DFT results

compound; symmetry; case; theory; remark; energy relative to the I4/mmm order with 100% unlike pairs [meV/atom]
AgAl3CoNi; I4/mmm, #139; I4/mmm ordering, 80% unlike pairs; DFT-LDA; doubtful: it includes the strain energy of another functional's geometry; -5.254